DFT results

Crystal & Case & Method & Remark & Segregation energy relative to a substitutional site in bulk Mo (negative = favorable segregation) [eV] \\
\hline
Ag at the Σ11 (113)[1-10] symmetric tilt grain boundary in bcc Mo & solute swapped for a Mo atom 2.0 Å from the plane of the boundary, one per 0.99 nm² of boundary area & r2SCAN & this method missed its lab check & -0.62 \\